beta-sodium disulfide [P6_3/mmc, no. 194]
functional: r2SCAN meta-GGA
electron band mass: 0.52 m_e

ZnCoSc [P31m, no. 157]
functional: PBEsol+DMFT
maximum PM-phase persistent d-shell moment: 0.165 μB
largest instantaneous d-shell magnetic moment: 1.371 μB

Ga2Cu2ScMg [P-3m1, no. 164]
functional: PET-OMat-S (machine-learned potential)
E_form: -0.36 eV/atom

Pb3TeO4I2 [Amm2, no. 38], (010) face, 5.7 Å thin film
functional: DFT (PBEsol)
EA: 4.37 eV